Simulation summary

* Ni (Fm-3m): PBEsol density of states within about 0.2 eV of the Fermi level 1.642 states/eV per atom, mean Fermi velocity 2.897 10⁵ m/s, spin polarisation near the Fermi level -79.42 %, largest spin moment on one atom 0.671 μB [experiment: ordered moment = 0.6 μB (fcc, for Ni, 0 K, neutron diffraction)]
* Hf4S3SeTe4 (P3m1): PBE calculated band gap 0.00 eV
* CdCl2-type CoCl2, +0.8% strain applied along the [11-20] axis: rVV10 magnetic moment 1.00 μB/atom
* Ti2TaCo6Pt3 (Pmm2): LDA lattice constant a 3.638 Å, lattice constant b 3.686 Å, lattice constant c 10.90 Å, density 13.81 g/cm³, mean distance to the nearest neighbour 2.517 Å